- Mg2CdTeSe2 (Cmc21): B3LYP high-frequency dielectric constant 5.06, wavenumber of the lowest optical phonon at the Γ point 45 cm^-1, maximum zone-center phonon frequency with LO-TO splitting 304 cm^-1
- La3ScO6 (R-3, no. 148): r2SCAN meta-GGA aa component of the lattice thermal conductivity tensor at 300 K (BTE with r2SCAN force constants) 5.57 W m⁻¹ K⁻¹, κ_L along b at 300 K (r2SCAN, phonon BTE) 5.57 W m⁻¹ K⁻¹, κ_ph ∥ c (300 K, BTE, r2SCAN) 4.90 W m⁻¹ K⁻¹, phonon MFP at 50% of cumulative κ_L at 300 K from the Boltzmann transport equation with r2SCAN 67.4 nm, average lattice thermal conductivity κ_L at 300 K without isotope scattering (Boltzmann transport equation, r2SCAN) 5.35 W m⁻¹ K⁻¹, four-phonon scattering fraction for heat-carrying modes at 300 K from the Boltzmann transport equation with r2SCAN 3.0 %
- K2NaInP2 (Ibam, no. 72): HSE06 hybrid DFT ε(0) 12
- Al2SbP (P-4m2), temperature: 300, grain: 20: r2SCAN meta-GGA κ_ph ∥ c (300 K, BTE, r2SCAN) 33.52 W m⁻¹ K⁻¹
- HgSiSb2 (I-42d): r²SCAN+rVV10 net magnetic moment μ 0.0 μB per atom
- caesium hypophosphite (CsH2PO2) (Pnma, no. 62): HSE06 hybrid DFT calculated direct gap E_g^dir 6.84 eV
- Cu2InAlS4 (I-4, no. 82): PBEsol, with HSE06's band energies electron weighted mobility μ_w (mobility × DOS mass^(3/2)) 61 cm² V⁻¹ s⁻¹, electron mobility along the c axis of a tetragonal, trigonal or hexagonal crystal 490 cm² V⁻¹ s⁻¹
- Sr2HfO4 (P4_2/ncm, no. 138): G0W0 with spin-orbit coupling calculated E_g 6.2 eV